cubic Sc2O3 [Ia-3], Ru on Sc's site, on the 8a site with 6 O neighbours at a mean 2.12 Å
functional: r2SCAN
remark: the spin is unsure
local moment on the Ru atom (charge -4, in its PAW sphere): 1.03 μB